Computed values

Formula & System & Functional & Remark & Result \\
\hline
CuAu-type GaInAs₂ & vacancy-H pair (V(Ga)–Hᵢ), an ordered alloy, in its lowest form at each charge & DD-r2SCAN & not checked against measurements & relaxation volume in charge state -2 with the Fermi level at the valence band maximum -5.7 Å^3; relaxation volume in charge state -2 with the Fermi level at the conduction band minimum -37.7 Å^3; rate of change of the formation energy with equibiaxial tensile strain in (001), charge -2, Fermi level at the top of the valence band 59 meV/%; formation energy change per unit tensile strain under uniaxial stress along [100] (tetragonal axes), lowest value over orientations, q = -2, E_F at the valence band maximum 28 meV/%; maximum strain derivative of the defect formation energy over orientations, uniaxial tension along [100] of the tetragonal cell, charge state -2, Fermi level at the VBM 31 meV/% \\
system of two uncharged O atoms in free space & lowest electronic state found, spin-unrestricted & scalar-relativistic CCSD(T) & less sure, as one determinant describes the pair poorly; unlike r2SCAN's & net number of unpaired electrons at 0.3 Å 0.00; net number of unpaired electrons at 0.35 Å 0.00; net number of unpaired electrons at 0.4 Å 0.00; net number of unpaired electrons at 0.45 Å 0.00; net number of unpaired electrons at 0.5 Å 0.00 \\